Simulation summary

At the HSE06 level, VRb2F2Br4(100) in I4/mmm (11.2 Å film) shows a maximum local spin moment of 0.755 μB.
According to HSE06, Sc2SbTe in R-3m has a computed E_gap of 0.00 eV.
At the PBEsol level, Ni2AuCu in I-4m2 (remark: without LO-TO splitting) shows a highest optical phonon frequency at Γ of 247 cm-1.
At the PBEsol+D3(BJ) level, C7NH3S in P1 (remark: doubtful: it includes the strain energy of another functional's geometry) shows an E_form of 0.06 eV per atom.
According to r2SCAN+D3(BJ), As8Se3 in R-3m has a D(E) averaged from about 0.4 eV below to about 0.4 eV above EF of 0.102 states/eV per atom.
At the DD-r2SCANH level, a Sn(Bi) center in Ti2BiNaO6 in P4mm (1 in 4) shows a computed highest occupied to lowest unoccupied eigenvalue gap of 2.115 eV, a total magnetic moment per cell of 1 μB and a maximum local spin moment of 0.217 μB.
According to r2SCAN, a neutral V(Sn) center in Sn2CuPt9 in P4/mmm (24-atom cell, from the pure elements) has a formation enthalpy of 2.53 eV.
At the r2SCAN level, a neutral V(Al) center (next to 10 Al and 1 Co) in Al12CoFe in Amm2 (28-atom cell, from the pure elements) shows a formation enthalpy of 0.12 eV.
At the r2SCAN level, Ag2ThBa2Se5(010) in C2/m (6.5 Å film) shows a valence band maximum below the vacuum level of 4.38 eV.
At the HSEsol level, monoclinic NiMnLa2O6(010) (5.4 Å film) shows a valence band maximum below the vacuum level of 6.21 eV.
According to PBEsol, Hg3Cs2Ge2S8 in P-1 has an E_form of -0.58 eV per atom.
According to PBEsol, IrZrAs(10-10) in P-62m (22.7 Å film) has a ⟨dNN⟩ of 2.568 Å, a film thickness measured between the outermost atomic centers of 21.41 Å and a shortest nearest-neighbor distance of 2.466 Å.
According to PBEsol, NiMgN in P4/mmm has a single-crystal elastic constant C12 of 67.31 GPa, a single-crystal elastic constant C13 of 74.64 GPa, a single-crystal elastic constant C33 of 596.4 GPa, a single-crystal elastic constant C44 of 48.95 GPa, a maximum local spin moment of 0.267 μB and a Voigt-Reuss-Hill Poisson ratio ν_VRH of 0.276.
According to PBEsol, Co4HfAs2(100) in P4_2/mnm (10.4 Å film) has a ⟨dNN⟩ of 2.389 Å, a film thickness measured between the outermost atomic centers of 10.07 Å and a shortest nearest-neighbor distance of 2.301 Å.
At the PBEsol level, InAu4Si in P-1 shows an E_form of -0.06 eV per atom.
According to HSE06, SrCsSb in P4/nmm has an electron effective mass m* of 0.23 m₀.